First-principles data

* 3C-SiC, C-site Pt, neutral defects at 1e20 cm⁻³: HSE06 (partly with r2SCAN force constants) + T-matrix and Boltzmann transport (remark: the same calculation in r2SCAN missed its lab check; from a small supercell, whose images affect the defect strongly) lattice thermal conductivity (T = 300 K, boundary mean free path Λ_b = 20 nm) 29.1 W/m·K, lattice thermal conductivity (T = 300 K, boundary mean free path Λ_b = 100 nm) 60.4 W/m·K, lattice thermal conductivity (T = 300 K, boundary mean free path Λ_b = 1000 nm) 89.2 W/m·K
* β-Si3N4(0001) surface terminated with 6.0 OH nm⁻² and 6.0 NH nm⁻², inhibitor layer of trimethoxy(propyl)silane (bound by Si(nPr)(OMe)3 + H* → SiC5H13O2* + CH4O), 1.50 nm² slab cell, inhibitor loading 0.7 molecules/nm²: r2SCAN+rVV10 (remark: the slab has a lower form; this layer may not form) van der Waals surface coverage 0.33, largest gap diameter 8.5 Å, average layer height above the surface, taken at the molecules' uppermost atoms 3.6 Å
* HfF4 (100), reaction Hf* + 4 F* + 4 HNMe2(g) → Hf vacancy + Hf(NMe2)4(g) + 4 HF(g) at a top Hf atom (originally bonded to 6 F), 1.52 nm^2 surface supercell: RPBE//r2SCAN+rVV10 (remark: r2SCAN+rVV10 missed its lab check on which materials etch) ΔE_rxn per atom removed (overall reaction) 6.02 eV
* aqueous cleavage of the Si-O bond of SiF2-O in the ring SiF2O(SiH2O)3 (a cluster model of SiO2) by F⁻, 3 additional explicit water molecules, 1 M etchant, associative mechanism: ωB97M-V/C-PCM//B3LYP-D4 (remark: this method missed its lab check; in ωB97M-V/SMD it lies below a neighboring minimum, so is no barrier from that side) ΔG_TS1 relative to the sum of the isolated reactants (Si–F bond making, T = 25 °C) 17.4 kJ mol⁻¹
* the gas-phase reaction Al(CH3CH(CH2)CH3)2(CH3O) → Al(CH3CH(CH2)CH3)(CH3O)(CH3) + CH3CHCH2: CCSD(T)//PBE0-D3(BJ) (remark: the same calculation in ωB97M-V missed its lab check) molar reaction enthalpy at 298 K 74.5 kJ mol⁻¹
* the reaction cyclo[CH(SiCl2)CHCHCHCH]* → cyclo[CH(SiCl)CHCHCHCH]* + Cl* on Si-terminated PtSi(011) (axes b < a < c): harmonic transition-state theory on RPBE//rev-vdW-DF2 log10 of the rate constant of the forward reaction in s⁻¹ at 200 °C 10.5, log10 of the rate constant of the forward reaction in s⁻¹ at 300 °C 10.9, log10 of the rate constant of the forward reaction in s⁻¹ at 400 °C 11.3, base-10 logarithm of the per-site reverse rate constant in s⁻¹ at 300 °C and unit coverages 6.5
* L10 MgIn: PBEsol + Boltzmann transport (remark: the same calculation in r2SCAN missed its lab check) λ_a at 295 K, electron mean free path from (ρλ)_a/ρ_ph,a 15.5 nm, electron mean free path λ along c at 295 K, from the ρλ product and the phonon-limited resistivity 14.1 nm, a-axis electron mean free path at 295 K (current-weighted average) 16.2 nm, λ_e along c (current-weighted, T = 295 K) 14.9 nm
* the reaction cyclo[CH(SiCl2)CHCHCHCH]* → (Cp)* + SiCl2* on Si-terminated hexagonal MoSi2(10-11): harmonic transition-state theory on RPBE//rev-vdW-DF2 log10 of the rate constant of the forward reaction in s⁻¹ at 200 °C 3.8, log10 of the rate constant of the forward reaction in s⁻¹ at 300 °C 5.5, log10 of the rate constant of the forward reaction in s⁻¹ at 400 °C 6.8, base-10 logarithm of the per-site reverse rate constant in s⁻¹ at 300 °C and unit coverages 5.6
* zinc blende Al0.83Sc0.17N with compensating vacancies on 2.08% of the cation sites and compensating vacancies on 2.08% of the N sites, stress-free, one quasi-random Al39Sc8N47 cell: r2SCAN+rVV10 average Bader charge of Al 2.48 e, average Bader charge of Sc 1.87 e, average Bader charge of N -2.38 e
* the reaction Al(CH3CH(CH2)CH3)2(Me-amd)* → Al(CH3CH(CH2)CH3)(Me-amd)* + CH3CH(CH2)CH3* on Al/Co-terminated CoAl(110), Me-amd: N,N'-dimethylacetamidinate: RPBE//rev-vdW-DF2 (remark: this method puts whole depositions too far uphill; the program warned about an electronic state) ΔE_rxn (species adsorbed separately) -1.04 eV
* gaseous Co(iPr-amd)⁻, quartet, anion of: (N,N'-diisopropylacetamidinato)cobalt: B2GP-PLYP-D3(BJ)//ωB97X-D3(BJ) (remark: the doublet is spin-contaminated, so the true gap may differ much; a ground state's spin is unsure) doublet-state electronic energy with respect to the quartet state -0.10 eV
* bare W(110), C atom (in C8H10O2Ru; bonded to 3 C and Ru; one of 2 alike) of reacted tricarbonyl(2,3-dimethylbutadiene)ruthenium (split into C8H10O2Ru (on W) and CO (on W)), coverage 0.88 per nm²: PBEsol ΔSCF on r2SCAN+rVV10 geometries (remark: its lab check passed, but had no case like this; other products may be lower; a charge-transfer final state, so the main line may lie higher) C 1s BE (vs. E_F, one-point calibration to experiment) 284.89 eV
* the gas-phase reaction Si(CH3)3(OCH3) + cyclo[NHSiH2NHSiH2] → Si(CH3)3(NHSiH2NHSiH2OCH3), second reactant: a molecular model of a silazane ring of two Si; surface modeled: silicon nitride: r2SCAN-D4//ωB97X-D3(BJ) (remark: not checked against measurements; a structure keeps a stray imaginary mode) ΔH of reaction at 298 K -106.5 kJ mol⁻¹
* fluorine-functionalized amorphous SiO2 at a coverage of 4.1 F/nm², reaction RuO4 → RuO4* (with its Ru=O added across a bond of the surface's Si, which opens), 1.45 nm² supercell, gas pressure 10 Pa: transition-state theory on rev-vdW-DF2//r2SCAN+rVV10 (remark: this method missed its lab check on sticking probabilities; a higher saddle may lie on the way; an unconfirmed saddle; one patch of a glass that a learned potential made; the product is barely a minimum; the slab has a lower form; with estimated vibrations) log10 of the back-reaction rate constant in s⁻¹ at 250 °C 12.7
* hydroxylated monoclinic HfO2(-111), with 2.3 terminal OH and 2.3 bridging OH per nm², Cl atom (in Cl3Hf; bonded to Hf, and to Hf of the surface; one of 2 alike) of reacted HfCl4 (split into Cl3Hf (on Hf and O) and Cl (on Hf)), coverage 0.76 per nm²: HSE06 ΔSCF on r2SCAN+rVV10 geometries (remark: its lab check passed, but had no case like this; other products may be lower) binding energy E_b of the chlorine 2p3/2 level with respect to the vacuum level of the surface without adsorbates (calibrated to one measured line) 203.85 eV
* parallel bilayer MoSe2 on the sliding pathway with initial state AbA BcB and final state AbA CaC, 2 GPa out-of-plane compression, bottom-to-top site notation, anions capitalized: r2SCAN+rVV10 (remark: not checked against measurements) shear DW energy (FK model) 1.158 eV/nm, tensile domain wall energy (Frenkel-Kontorova model) 1.868 eV/nm, Frenkel–Kontorova width of a tensile-type domain wall 4.88 nm
* gas-phase reaction AlCl2(NMe2) → AlCl(NMe2) + Cl: PBE0-D3(BJ) d(Al-Cl) to the leaving ligand in the reactant 2.084 Å, total Wiberg-Mayer bond order to the leaving ligand 0.94, relaxed force constant of the breaking bond 265 N/m, sum of Bader atomic charges over the leaving ligand in the reactant -0.82 e, electronic dissociation energy to frozen fragments 491 kJ mol⁻¹
* clean Si(100)-p(2×2) surface with asymmetric dimers, C atom (in CH3; bonded to 3 H, and to Si of the surface) of reacted GaMe3 (split into C2H6Ga (on Si) and CH3 (on Si)), adsorbed at an areal density of 0.85/nm²: PBEsol ΔSCF on r2SCAN+rVV10 geometries (remark: not checked against measurements; other products may be lower) C 1s core-level shift (CLS) referenced to C with 3 H and one Ga as bonded neighbors in the free TMGa molecule -0.81 eV
* surface-bound AlClF2 on aluminum-terminated Al3Ti(110): detailed balance with unit sticking on RPBE//rev-vdW-DF2 (remark: the same calculation in rev-vdW-DF2 missed its lab check on binding energies) log10(k_des/s⁻¹) at 200 °C 1.7, log10(k_des/s⁻¹) at 300 °C 4.3, log10(k_des/s⁻¹) at 400 °C 6.1
* Cl substituting for Co at the coincidence interface of Si-terminated CoSi2(111) with Ti(0001), 0.86 nm² of interface per solute atom, supercell with 7:12 surface cells, rotation angle 10.9°, in-plane strains in Ti of -2.2% and -2.2%: PBEsol (remark: not checked against measurements; an idealized interface, with no sites tried inside the Ti; the partner has distorted; a lower, rearranged form isn't counted; the interface was relaxed in a higher electronic state) lowest segregation energy, referenced to a substitutional site in bulk CoSi2 (negative values favour segregation) -0.79 eV
* the reaction BH2Cl* → BHCl* + H* on Rh(211): harmonic transition-state theory on optB88-vdW//rev-vdW-DF2 (remark: the same calculation in rev-vdW-DF2 missed its lab check on barriers) base-10 logarithm of the per-site reverse rate constant in s⁻¹ at 300 °C and unit coverages 9.7, log10 of the reaction probability per incident gas molecule at 300 °C 0.0
* gaseous (CF3)2CFCO: ωB97M-V//ωB97X-D3(BJ) (remark: not checked against measurements) adiabatic ionization energy 8.42 eV
* polar Pca2₁ HfO2 with cation-site Y and anion-site F fractions of 6.25% and 3.12% respectively, zero external stress, one Hf30Y2O62F2 SQS supercell, one domain, index 1 for the long axis and 3 for the polar axis, pointing along P relative to fluorite: PBEsol (remark: not checked against measurements) C11 375 GPa, C22 386 GPa, C33 379 GPa, C23 130 GPa, C13 115 GPa, C12 148 GPa
* Si3Ge:P (host space group P-4m2, [P] = 7.5×10²⁰ cm⁻³, 2.08% of Si sites), ordered alloy, periodic array of neutral dopants, site beside 4 Si, at the undoped r2SCAN lattice, site symmetry -42m, no spin-orbit coupling: TASK on r2SCAN geometries (remark: the same calculation in HSE06 missed its lab check; another form is close in energy, and other methods may prefer it) optical effective mass of the undoped host in the rigid-band approximation at the same electron concentration 0.433 m_0, unscreened plasma energy of the undoped host in the rigid-band approximation at the same electron concentration 1.55 eV
* Hf adatom on the C49 HfSi2(021) slab terminated by a layer of Si atoms, outermost atoms shifted to the lowest-energy configuration found without enlarging the as-cut cell: PBEsol (remark: the same calculation in r2SCAN missed its lab check on pure metals' adatoms; a lower path may exist; may include the magnetism of the slab's underside; uses lower magnetic states in which it wasn't relaxed) E_m (∥ [100]) 0.75 eV, diffusion activation energy Q = E_f + E_m along [100], stoichiometric crystal at 300 °C 3.01 eV, E_m⊥, migration barrier perpendicular to the [100] direction 1.15 eV, activation energy for diffusion perpendicular to [100] (formation + migration), stoichiometric crystal at 300 °C 3.41 eV
* amorphous multicomponent oxide with In, Ga and Zn cations in a mole ratio of 1:1:2, Zn atom (bonded to 4 O; 3.67 Å from the defect) at an O vacancy holding one H (charge -1; as H on metal; the missing O was bonded to 1 Ga and 2 Zn; nearest metals Ga at 1.8 Å, Zn at 2.0 Å, Zn at 2.6 Å, Zn at 3.2 Å and Zn at 3.7 Å): HSE06 on r2SCAN geometries (remark: such values missed their lab check; a learned potential made the glass; it may ionize in a larger cell; metals trap two of the electrons, and in HSE06 such forms are almost never as stable as charge +1; includes a lasting rearrangement of the glass) ⁶⁷Zn NMR quadrupolar coupling parameter C_Q 27.5 MHz
* dissociative electron ionisation of an isolated CFBr2I molecule giving neutral CFBr2, I⁺ and 2 outgoing electrons: PBE0-D3(BJ)//ωB97X-D3(BJ) 0 K thermochemical limit for the reaction 12.15 eV
* amorphous InZnO_x (In/Zn = 1/5), Zn atom (bonded to 4 O; 2.89 Å from the defect) at interstitial H (charge +1; as a hydroxyl; nearest metals Zn at 2.3 Å, Zn at 2.4 Å, Zn at 2.4 Å, Zn at 2.5 Å and Zn at 2.9 Å): HSE06 on r2SCAN geometries (remark: such values missed their lab check; a learned potential made the glass; includes a lasting rearrangement of the glass) ⁶⁷Zn NMR quadrupolar coupling parameter C_Q -15.5 MHz
* one Fe atom on a free-standing pristine NbS2 monolayer with the trigonal prismatic 1H structure, adsorption minimum, periodically repeated 48-atom sheet: rev-vdW-DF2 electron work function at the surface on the atom's side 5.85 eV
* amorphous-phase Ga2O3, O atom (bonded to 3 Ga; 3.53 Å from the defect) at interstitial H (charge -1; as a hydroxyl; nearest metals Ga at 2.0 Å, Ga at 2.5 Å, Ga at 2.5 Å, Ga at 3.1 Å and Ga at 3.7 Å): r2SCAN (remark: not checked against measurements; a learned potential made the glass; metals trap two of the electrons, and in HSE06 such forms are almost never as stable as charge +1; without the cell's charged background, about 0.2 eV higher per unit of positive charge; with the core hole its sign may differ) O 1s binding energy shift in the initial-state approximation, relative to the O mean in the pristine film -0.76 eV, O 1s binding energy shift without final-state effects, relative to the same atom in the absence of the defect -0.62 eV
* CH3C(ads) on CoSi(100), mixed Co–Si termination, cell cross-section 1.17 nm^2: RPBE//rev-vdW-DF2 (remark: not checked against measurements; the surface itself rearranges; lies above a mixture of thinner and denser layers in rev-vdW-DF2) E_form per adsorbate (mean, 9.4 nm⁻², reference states CH4(g), H2(g)) 3.45 eV
* amorphous InGaO_x (In/Ga = 3/1), In atom (bonded to 6 O; to 7 O without the defect; 3.61 Å from the defect) at an O vacancy holding one H (charge -1; as H on metal; the missing O was bonded to 1 In and 2 Ga; nearest metals Ga at 1.8 Å, In at 2.0 Å, Ga at 2.7 Å, Ga at 3.0 Å and Ga at 3.5 Å): r2SCAN (remark: not checked against measurements; a learned potential made the glass; it may ionize in a larger cell; metals trap two of the electrons, and in HSE06 such forms are almost never as stable as charge +1; without the cell's charged background, about 0.2 eV higher per unit of positive charge; with the core hole its sign may differ) In 1s binding energy shift in the initial-state approximation, relative to the In mean in the pristine film -0.14 eV, In 1s binding energy shift without final-state effects, relative to the same atom in the absence of the defect 0.10 eV